α-cristobalite SiO2(101) slab terminated by 4.9 single Si–OH groups per nm² of surface, etch step (*O)SiF3 + PF5(g) → *OPF4 + SiF4(g) (PF5 breaking the last Si-O back bond; once the site has reacted with 2 HF), 1.63 nm² surface cell by transition-state theory on HSE06-D3(BJ)//r2SCAN+rVV10 with a ωB97M-V cluster correction (remark: r2SCAN+rVV10 missed its lab check on barriers) → log10 of the rate of crossing the barrier in s⁻¹ (from the gas at 1 Torr, per free site, 25 °C) -27.6, log10 of the rate of crossing the barrier in s⁻¹ (from the gas at 1 Torr, per free site, 250 °C) -16.7, log10 of the rate of crossing the barrier in s⁻¹ (from the gas at 1 Torr, per free site, 600 °C) -10.7, log10 of the rate constant of crossing the barrier in s⁻¹ (from the adsorbed state, 25 °C) -21.5, log10 of the rate constant of crossing the barrier in s⁻¹ (from the adsorbed state, 250 °C) -8.6, log10 of the rate constant of crossing the barrier in s⁻¹ (from the adsorbed state, 600 °C) -1.7
Cl-covered Si(001)-2×1 with rebonded SB steps, reaction GeH4(g) + Cl* → GeH3* + HCl(g) (exchange with a surface group; the two bonds swap partners) at a surface Si atom that is rebonded to a step, 4.73 nm² cell by transition-state theory on ωB97M-V//r2SCAN+rVV10 with a CCSD(T) cluster correction (remark: not checked against measurements) → log10 of the rate of crossing the barrier in s⁻¹ (from the gas at 1 Torr, per free site, 400 °C) -9.3, log10 of the rate of crossing the barrier in s⁻¹ (from the gas at 1 Torr, per free site, 600 °C) -6.3, log10 of the rate of crossing the barrier in s⁻¹ (from the gas at 1 Torr, per free site, 800 °C) -4.4, log10 of the rate of crossing the barrier in s⁻¹ (from the gas at 1 Torr, per free site, 1000 °C) -3.0, log10 of the rate constant of crossing the barrier in s⁻¹ (from the adsorbed state, 400 °C) -1.8, log10 of the rate constant of crossing the barrier in s⁻¹ (from the adsorbed state, 600 °C) 1.5